{"formula": "NaLiTe", "sg": "Pnma", "case": "(010) surface, 9.1 Å film", "xc": "TPSS", "remark": "doubtful: it includes the strain energy of another functional's geometry", "surface energy γ [J/m^2]": 0.39}
{"formula": "trigonal Pt8LaCa3", "sg": "P3m1, No. 156", "case": "neutral Pt vacancy (V_Pt) (site 1 of 4), 36-atom simulation cell", "xc": "HSE06", "mean density of states in a window of roughly ±0.4 eV centred on E_F [states/eV per atom]": 0.403}